Calculated properties

Task: estimate the PBEsol result for a neutral carbon vacancy (Vac_C) (next to 3 Hf and 3 Ta) in Hf₂Ta₃VC₆ (C2/m) (supercell of 36 atoms).
Answer: density of states N(E) averaged over approximately E_F ± 0.4 eV 0.324 states/eV per atom

Q: What does r2SCAN give for a chlorine substitutional on oxygen (ClO) in MnRhAsO (P4/nmm) (1/8 substitution)?
A: The density of states N(E) averaged over approximately E_F ± 0.4 eV is 0.176 states/eV per atom, the total spin moment m_s of the cell is 0.097 Bohr magnetons and the largest on-site spin moment is 4.083 Bohr magnetons.

Q: What does vdW-DF give for ZrNbZn₆ (P4/mmm)?
A: The density of states N(E) averaged over approximately E_F ± 0.4 eV is 0.539 states/eV per atom.

Task: estimate the PBEsol result for a neutral silicon interstitial (Siᵢ) in LaZnSi (P6₃/mmc) (supercell of 36 atoms).
Answer: density of states N(E) averaged over approximately E_F ± 0.4 eV 0.501 states/eV per atom

Q: What does HSE06 give for Sr₂Rh₅Zn₅ (Pmmm)?
A: The density of states N(E) averaged over approximately E_F ± 0.4 eV is 0.358 states/eV per atom.

Task: estimate the r2SCAN+rVV10 result for a Mg₂NiSi(101̄0) slab (P6₃/mmc) (10.6 Å thick).
Answer: density of states N(E) averaged over approximately E_F ± 0.4 eV 0.333 states/eV per atom

Q: What does r2SCAN give for Ba₂Pd₅B₄ (C2/m)?
A: The density of states N(E) averaged over approximately E_F ± 0.4 eV is 0.261 states/eV per atom.

Task: estimate the HSE06 result for La2Au4CuGa3 (P-4m2).
Answer: density of states N(E) averaged over approximately E_F ± 0.4 eV 0.435 states/eV per atom